Calculated properties

zincblende GaAs, Au interstitial (Au_i), net spin 1 μB at charge 0 and 0 μB at charge -1, in a metastable form at charge -1
functional: HSE06
remark: one charge is never the lowest (negative U); such values missed their lab check
energy released on relaxing charge state 0 from the equilibrium geometry of charge state -1 to its own: 0.30 eV
mean number of phonons emitted (Huang–Rhys factor) on relaxing in charge state 0 from the charge -1 geometry: 38
ħΩ (charge 0, 0/-1 configuration coordinate): 8 meV
energy released on relaxing charge state -1 from the equilibrium geometry of charge state 0 to its own: 0.37 eV
mean number of phonons emitted (Huang–Rhys factor) on relaxing in charge state -1 from the charge 0 geometry: 45
ħΩ (charge -1, 0/-1 configuration coordinate): 8 meV

wurtzite GaN in P63mc, #186, S atom occupying a N lattice site neighboring an O atom occupying a N lattice site (S_N–O_N), net spin 1 μB at charge +1 and 0 μB at charge 0
functional: HISS
remark: one charge is never the lowest (negative U); the pair isn't bound at some charges; such values missed their lab check
energy released on relaxing charge state +1 from the equilibrium geometry of charge state 0 to its own: 1.39 eV
energy released on relaxing charge state 0 from the equilibrium geometry of charge state +1 to its own: 1.10 eV

cubic BN in F-43m, #216, B self-interstitial (B_i), net spin 0 μB at charge +3 and 1 μB at charge +2
functional: DD-r2SCAN
remark: one charge is never the lowest (negative U); such values missed their lab check
energy released on relaxing charge state +3 from the equilibrium geometry of charge state +2 to its own: 2.27 eV

β-SiC, Pt atom occupying a Si lattice site (Pt_Si), net spin 1 μB at charge +1 and 2 μB at charge 0
functional: r2SCAN
remark: the spin is unsure; such values missed their lab check
energy released on relaxing charge state +1 from the equilibrium geometry of charge state 0 to its own: 0.25 eV
mean number of phonons emitted (Huang–Rhys factor) on relaxing in charge state +1 from the charge 0 geometry: 3.9
ħΩ (charge +1, +1/0 configuration coordinate): 54 meV
energy released on relaxing charge state 0 from the equilibrium geometry of charge state +1 to its own: 0.26 eV
mean number of phonons emitted (Huang–Rhys factor) on relaxing in charge state 0 from the charge +1 geometry: 3.9
ħΩ (charge 0, +1/0 configuration coordinate): 57 meV